First-principles data

formula & space group & method & remark & result \\
\hline
La4UN5 & I4 & r²SCAN & - & theoretical E$_{g}$^SOC 0.00 eV \\
UCsI$_{6}$ & R$\bar{3}$ & r²SCAN+U & - & theoretical direct band gap 1.16 eV; theoretical E$_{g}$^SOC 1.02 eV \\
NbSeS & P$\bar{6}$m2 & r²SCAN+rVV10 & - & maximum ρλ over the transport axes 66.7 ×10⁻¹⁶ Ω m²; degree of spin polarization of the current 35 % \\
AlCr$_{2}$ & I4/mmm & r²SCAN & metallic, and in good metals electrons carry most of the heat & B/G 1.00; longitudinal speed of sound 7.16 km s⁻¹; shear wave velocity 4.69 km s⁻¹; average acoustic velocity 5.14 km s⁻¹; Debye characteristic temperature 645 K; κ$_{min}$ 1.6 W/m-K \\